Calculated properties

Calculations on an isolated sheet of monoclinic HfS5SeSn2 in Cm (1L) with PET-OMAD-S+D3(BJ) (machine-learned potential) yield an E_form of -0.76 eV atom⁻¹.
With LDA, we obtain for a sheet of epsilon-InSe in P-6m2 (2 layers) (remark: doubtful) a harmonic mean of the directional hole effective masses of 2.143 mₑ.
Calculations on the (11-20) surface plane of trigonal CGe3 in P3m1 (5.4 Å thick) with LDA yield a vacuum work function of 4.55 eV.
Calculations on an As_P center in orthorhombic phosphorus in Cmce (sublattice concentration 1/24) with PBEsol+D3(BJ) (remark: doubtful: it includes the strain energy of another functional's geometry) yield a substitution energy of 0.21 eV.